Task: estimate the r2SCAN+rVV10 result for orthorhombic Sr(OH)$_{2}$·H$_{2}$O (Pmc2$_{1}$, #26).
Answer: calculated smallest direct gap 5.04 eV

Q: What does GGA-PBE give for cubic FePCl$_{8}$ (F$\bar{4}$3m, #216)?
A: The calculated smallest direct gap is 1.22 eV.

Task: estimate the HSE result for orthorhombic Cs$_{2}$AuBi (Cmcm, #63).
Answer: calculated smallest direct gap 1.34 eV

Task: estimate the r²SCAN result for monoclinic Al$_{2}$Te$_{3}$ (Cc, #9).
Answer: calculated smallest direct gap 1.94 eV
When Al2Te3 (wurtzite, P63mc) is measured, the optical gap is 2.2 eV (300 K).

Task: estimate the r²SCAN result for orthorhombic KBa$_{2}$Nb$_{3}$O$_{10}$ (Amm2, #38).
Answer: calculated smallest direct gap 2.29 eV

Q: What does HSE06+D3 give for monoclinic TaOI$_{2}$ (C2/m, #12)?
A: The calculated smallest direct gap is 1.87 eV, the calculated fundamental gap including spin–orbit effects is 1.62 eV, the mass per unit volume is 7.32 g/cm³ and the ΔE vs. competing phases is -20 meV per atom.

Task: estimate the HSE result for monoclinic Ba$_{3}$Si$_{2}$O$_{7}$ (C2/m, #12).
Answer: calculated smallest direct gap 5.98 eV, mass per unit volume 5.03 g/cm³ and ΔE vs. competing phases 71 meV per atom

Task: estimate the HSE result for cubic LiCuO (F$\bar{4}$3m, #216).
Answer: calculated smallest direct gap 0.40 eV

Task: estimate the r2SCAN+rVV10 result for AgVI3 (R-3).
Answer: calculated smallest direct gap 2.07 eV

Q: What does HSEsol give for tetragonal Al$_{4}$BAs$_{5}$ (I$\bar{4}$, #82)?
A: The calculated smallest direct gap is 2.29 eV, the mass per unit volume is 4.01 g/cm³ and the ΔE vs. competing phases is 77 meV per atom.

Q: What does HSE give for Sr2SbI3 (C2/m)?
A: The calculated smallest direct gap is 1.31 eV.

Task: estimate the HSE result for SrTa2O6 (Pbcn).
Answer: calculated smallest direct gap 6.00 eV and calculated fundamental gap including spin–orbit effects 5.93 eV
When SrTa2O6 (orthorhombic, Pnma) is measured, the band gap is 4.4 eV.

Q: What does r2SCAN+U give for rhombohedral K$_{3}$Cr$_{4}$F$_{12}$ (R$\bar{3}$m, #166)?
A: The calculated smallest direct gap is 0.58 eV.

Q: What does r2SCAN+rVV10 give for monoclinic BiSiS$_{3}$ (Pc, #7)?
A: The calculated smallest direct gap is 1.76 eV.

Q: What does r2SCANh give for K2Te (Fm-3m)?
A: The calculated smallest direct gap is 3.11 eV, the calculated fundamental gap including spin–orbit effects is 2.85 eV, the mass per unit volume is 2.50 g/cm³ and the ΔE vs. competing phases is -182 meV per atom.
When it is measured, the density is 2.51 g/cm³ (fluorite, X-ray).

Q: What does r2SCAN+U give for LiNiF4 (I41md)?
A: The calculated smallest direct gap is 1.72 eV.